Compound & Space group & Method & Remark & Result \\
\hline
HoCoIn5 & #123 & DFT-r2SCAN & - & optical dielectric constant (real part, 633 nm) 10; ε2 at 633 nm 36 \\
V(PO4)F & #2 & r²SCAN+U & - & theoretical VBM–CBM gap 0.95 eV \\
Ca2LaMg3 & P4/mmm & DFT-r2SCAN & - & elastic constant C11 38.2 GPa; elastic constant C12 23.4 GPa; elastic constant C13 24.0 GPa; elastic constant C33 38.5 GPa; elastic constant C44 27.4 GPa; elastic constant C66 28.5 GPa \\
NiCr3(PO4)6 & #1 & DFT-HSE06 & - & theoretical Eg (direct) 0.72 eV \\
PaHSeBr & #160 & r²SCAN+rVV10 & - & imaginary dielectric function ε2 (interband only) at 0.5 eV 5.8; imaginary dielectric function ε2 (interband only) at 0.75 eV 3.0; imaginary dielectric function ε2 (interband only) at 1 eV 2.0; imaginary dielectric function ε2 (interband only) at 1.25 eV 1.5; imaginary dielectric function ε2 (interband only) at 1.5 eV 1.0; imaginary dielectric function ε2 (interband only) at 2 eV 0.14 \\
La6Co2Pd & #162 & r²SCAN+rVV10 & - & optical dielectric constant (real part, 633 nm) -2.0; ε2 at 633 nm 15 \\
rock-salt VC & #225 & DFT-r2SCAN & metallic, and in good metals electrons carry most of the heat & Wiedemann–Franz electronic thermal conductivity at 300 K 21 W m-1 K-1; bulk/shear modulus ratio 1.41; longitudinal sound velocity 10.3 km/s; shear wave velocity 6.24 km/s; average sound speed v_avg 6.90 km/s; characteristic Debye temperature Θ 991 K; minimal lattice thermal conductivity (k_min) 3.0 W m-1 K-1 \\
C16H30Si2 & #2 & r²SCAN+rVV10 & - & m*h (19° off [1−1−1]) 3.1 m₀; m*h (14° off [01−1]) 6.1 m₀; m*h (20° off [101]) 19 m₀ \\
NdAu2Al2 & P4/nmm & DFT-r2SCAN & - & free-carrier plasma energy without interband screening 5.27 eV; lowest principal unscreened plasma frequency 4.34 eV; lowest bulk plasmon energy 12.44 eV; plasmonic figure of merit −ε′/ε″ at 633 nm 0.40; opaque-surface solar absorptance α_sol 39 %; luminous transmittance T_lum for a 10 nm thin film 39 % \\
Ag2Zn(CO3)2 & #148 & DFT-r2SCAN & - & number of electrons in occupied 4d states per Ag atom 9.9; band center ε_4d − E_VBM of occupied Ag states -1.65 eV; number of electrons in occupied 3d states per Zn atom 10; band center ε_3d − E_VBM of occupied Zn states -4.73 eV; number of electrons in occupied 2p states per C atom 1.4; band center ε_2p − E_VBM of occupied C states -6.89 eV \\
CuNi2IrO6 & #146 & r²SCAN+U & metallic, and in good metals electrons carry most of the heat & bulk/shear modulus ratio 2.59; longitudinal sound velocity 6.00 km/s; shear wave velocity 3.03 km/s; average sound speed v_avg 3.40 km/s; characteristic Debye temperature Θ 470 K; minimal lattice thermal conductivity (k_min) 1.4 W m-1 K-1 \\
BaCu2CrS4 & #23 & DFT-r2SCAN & - & separation of the two highest valence bands in the VBM spin channel 0.43 eV \\
BaCu2Sb2 & #12 & DFT-r2SCAN & - & volume 24.0 Å3/atom \\
W2MoCr & P4/mmm & DFT-r2SCAN & - & formation energy 0.10 eV per atom \\
Gd3YFe4O12 & Pm & r²SCAN+U & - & net spin moment 0.35 μB/atom \\
MgPd4Bi & #12 & DFT-r2SCAN & - & bandwidth of hyperbolic dispersion 0.00 eV; average interband ε₂ between 800 and 2500 nm 35 \\